Simulation summary

| crystal | space group | method | electron-phonon coupling λ with 0.05 holes per atom in r2SCAN | logarithmic mean energy of the phonons that couple with 0.05 holes per atom in r2SCAN [meV] | superconducting temperature by anisotropic theory with 0.05 holes per atom in r2SCAN [K] | superconducting temperature with 0.05 holes per atom in r2SCAN [K] |
|---|---|---|---|---|---|---|
| CdAlSbTe | R3m | r2SCAN meta-GGA | 0.263 | 11.4 | 0.0 | 0.0 |
| Mg2CdTe3 | Cc | r2SCAN meta-GGA | 0.308 | 6.5 | 0.0 | 0.0 |
| Rb1 S3 Sb1 | P2₁, #4 | r2SCAN meta-GGA | 0.437 | 8.5 | 0.6 | 0.5 |
| Ac2 Ca3 Ge4 | P2₁/c, #14 | r2SCAN meta-GGA | 0.366 | 13.0 | 0.3 | 0.3 |